Calculated properties

VCoNiZn in F-43m was studied in r²SCAN, where its unscreened plasma energy of free electrons equals 2.57 eV, its lowest plasmon equals 15.79 eV, its sunlight absorbed by an opaque piece equals 42 %, its daylight through a 10 nm film equals 13 % and its mean interband ε2 from 800 to 2500 nm equals 27.
Within r²SCAN, MnAu8Zn2 in C2/m is found to have a sizes of spin moments (with spin-orbit coupling, Mn) of 4.30 μB and a net spin moment (with spin-orbit coupling) of 4.47 μB per formula unit.
Sr5Cr3O12F in P21 was studied in r2SCAN+U, where its magnetisation equals 0.11 T.
YNi3P2 in C2/m was studied in r²SCAN, where its mean Bader basin volume (Y) equals 13.6 Å³, its mean Bader basin volume (Ni) equals 11.4 Å³ and its mean Bader basin volume (P) equals 16.0 Å³.
FrMnHP3O10 in C2 was studied in r2SCAN+U, where its calculated band gap equals 1.22 eV.
Li2MgRhO4 in P2/m was studied in r²SCAN, where its states at the Fermi level per eV per atom of its element (Rh 4d) equals 1.73 and its states at the Fermi level per eV per atom of its element (O 2p) equals 0.36.
Cs2ScTe3O12 in R-3m was studied in r²SCAN, where its magnetisation equals 0.042 T and its spin polarisation at Fermi level equals -99 %.
ordered AgTe0.5S1.5 in C2/c was studied in r²SCAN, where its sunlight absorbed by an opaque piece equals 50 %, its daylight through a 10 nm film equals 16 %, its width of hyperbolic range equals 0.00 eV and its mean interband ε2 from 800 to 2500 nm equals 11.
C3H7MnNO7 in P212121 was studied in r2SCAN+U+rVV10, where its electron density of states mass equals 6.1 m_e, its effective density of conduction states at 300 K equals 3.7e+20 per cm³, its distance to the next conduction band of its spin equals 0.00 eV, its hole density of states mass equals 18 m_e, its effective density of valence states at 300 K equals 1.9e+21 per cm³ and its distance to the next valence band of its spin equals 0.00 eV.
Within r²SCAN, Sc3Ni4P4 in Immm is found to have a shear modulus of 98.8 GPa, a Young's modulus of 246 GPa, a Poisson ratio of 0.25, a density of 5.59 g/cm³, a hydrostatic bulk modulus of 161 GPa and a universal anisotropy index of 0.20.
SrHf7O15 in P1 was studied in r²SCAN, where its energy above hull equals 79 meV/atom, its cohesive energy equals 7.56 eV/atom, its density equals 9.49 g/cm³ and its formation energy with spin-orbit coupling equals -3.685 eV/atom.
NaMn(CO3)2 in P-1 was studied in r2SCAN+U, where its Neel temperature equals 26 K, its mean field temperature equals 57 K, its Curie Weiss temperature equals -5.9 K, its magnon bandwidth equals 11 meV and its fastest magnon speed equals 3.2 km/s.